Calculated properties

SevenNet-0 (machine-learned potential) run on ordered Ge0.25Si0.75O2 in Cmmm, neutral vacant silicon site (site 2 of 2), 24 atoms per supercell, pure elements as reference finished: formation energy E_f = 14.29 eV
PET-MAD-S 1.6 (machine-learned potential) run on PdTeSe in P3m1, neutral vacant tellurium site, 27 atoms per supercell, pure elements as reference finished: formation energy E_f = 1.43 eV
SevenNet-0 (machine-learned potential) run on C16 Zr2Fe, neutral vacant iron site, Fe-rich limit, 24-atom supercell finished: formation energy E_f = 1.29 eV
PET-OMat-S (machine-learned potential) run on ordered Hf0.25Zr0.75O2 in P-4m2, neutral vacant zirconium site (site 1 of 2), 48 atoms per supercell, pure elements as reference finished: formation energy E_f = 16.05 eV
MACE-MPA-0+D3(BJ) (machine-learned potential) run on LiCl in Immm, neutral Li vacancy, under -2% of biaxial strain in the (110) plane, 32-atom cell, Li-rich finished: formation energy E_f = 4.51 eV
r2SCAN run on wurtzite aluminum phosphide, neutral vacant aluminum site, Al-rich limit, 36-atom supercell (remark: doubtful: the run may have ended in a false, metastable or unconverged electronic or spin state) finished: formation energy E_f = 5.57 eV
PBEsol run on ditungsten boride (W2B) in I4/mcm, neutral interstitial nitrogen, W-rich limit, 24-atom supercell finished: formation energy E_f = 2.11 eV
PBE run on 2H-tungsten diselenide in P63/mmc, neutral vacant tungsten site, Se-rich limit, 24-atom supercell (remark: doubtful: it includes the strain energy of another functional's geometry) finished: formation energy E_f = 2.96 eV
MACE-MPA-0 (machine-learned potential) run on iridium cobalt silicide IrCoSi2 in P21, neutral vacant silicon site (next to 3 Co, 4 Ir and 6 Si), 32 atoms per supercell, pure elements as reference finished: formation energy E_f = 1.23 eV
WC run on Cu2HfP2 in P-3m1, neutral Hf vacancy, 30-atom cell, from the pure elements (remark: doubtful: it includes the strain energy of another functional's geometry) finished: formation energy E_f = 4.55 eV
LAK run on ordered Zr0.25Ti0.75Si2 in Cm, neutral silicon-on-titanium antisite (site 1 of 2), 24 atoms per supercell, pure elements as reference (remark: doubtful: it includes the strain energy of another functional's geometry) finished: formation energy E_f = 5.15 eV
r2SCAN run on PtSeTe in P3m1, neutral vacant selenium site, 27 atoms per supercell, pure elements as reference finished: formation energy E_f = 1.67 eV